compound; space group; case; method; E_surf [J m-2]
Co6GeSi; P-6m2; (21-30) facet; r²SCAN; 1.7
NiPt3Al6; P-3m1; (11-20) facet, spin polarisation off; r²SCAN; 1.6
MnFe2Si3; Cmmm; (010) facet; r²SCAN; 1.6
Ra2InPaO6; Fm-3m; (100) facet; r²SCAN; 1.0
L12 Zr3Al; -; (100) facet; r²SCAN; 1.8
Se5S; C2; (203) surface; r²SCAN+rVV10; 0.2
Be4PoTe3; Pmn21; (100) facet; r²SCAN+rVV10; 0.5
Pb2HfO6; Pbcn; (101) facet; r²SCAN; 1.4